Computed values

[DFT-r2SCAN] trigonal Ni2Pt3Ru (space group P3m1): lowest optical phonon at the zone centre (negative if imaginary) = 35.51 cm⁻¹
[rVV10] rhombohedral Br6Ga2Pb (space group R3), (0001)-plane biaxial strain: -4.5%, cell clamped out of plane: lowest optical phonon at the zone centre (negative if imaginary) = 28.83 cm⁻¹
[DFT (LDA)] monoclinic GeMoO2 (space group C2/m), (010) biaxial strain, ε = -2%: lowest optical phonon at the zone centre (negative if imaginary) = 72.93 cm⁻¹
[MACE-MPA-0 (machine-learned potential)] tetragonal Ru2TaV (space group P4/mmm): lowest optical phonon at the zone centre (negative if imaginary) = 69.18 cm⁻¹
[PET-MAD-S 1.6+D3(BJ) (machine-learned potential)] gamma-gallium monoselenide, under uniaxial strain of -0.8% in the [11-20] direction: lowest optical phonon at the zone centre (negative if imaginary) = 58.12 cm⁻¹
[rVV10] orthorhombic Nb2SSeTi2 (space group Imma), shear strain of +1.12% between the [010] and [001] directions: lowest optical phonon at the zone centre (negative if imaginary) = 67.07 cm⁻¹
[PET-MAD-S 1.6 (machine-learned potential)] hexagonal InPd5 (space group P-6m2): lowest optical phonon at the zone centre (negative if imaginary) = 48.31 cm⁻¹
[DFT (LDA)] WMo2Cr (space group F-43m), -1.5% biaxial strain in the (001) plane: lowest optical phonon at the zone centre (negative if imaginary) = 184.4 cm⁻¹
[DFT-r2SCAN] tetragonal LiS2Y (space group I4_1/amd), (001) biaxial strain, ε = -1.6%: lowest optical phonon at the zone centre (negative if imaginary) = 82.10 cm⁻¹, mean electronic relative permittivity = 5.467, long-wavelength refractive index (mean over directions) = 2.338, birefringence (extraordinary less ordinary index) = -0.065
[DFT-r2SCAN] Mg2SrWO6 (space group C2/m): lowest optical phonon at the zone centre (negative if imaginary) = -53.89 cm⁻¹, mean electronic relative permittivity = 3.696, long-wavelength refractive index (mean over directions) = 1.923
[PET-OMat-S+D3(BJ) (machine-learned potential)] tetragonal AgAlSnTe4 (space group I-4): lowest optical phonon at the zone centre (negative if imaginary) = 39.97 cm⁻¹
[DFT-r2SCAN] Rh2PtNiAl4 (space group R-3m), +4.5% shear strain between [1-100] and [0001]: lowest optical phonon at the zone centre (negative if imaginary) = 97.84 cm⁻¹